naquite (iron monosilicide), -1.5% [110] uniaxial strain / PET-MAD-S 1.6+D3(BJ) (machine-learned potential) / volume per atom 10.5 Å3/atom
CoNi5Al2 [I4/mmm] / PBEsol / volume per atom 10.9 Å3/atom